Calculated properties

Fm-3m Ir(100) on Fm-3m SnF3(100) by r2SCAN+rVV10 with HSE06 band edges (remark: this method failed a lab check: a barrier's change between two metals on one substrate) => Schottky barrier Φ_n 2.88 eV, Schottky barrier Φ_p 1.10 eV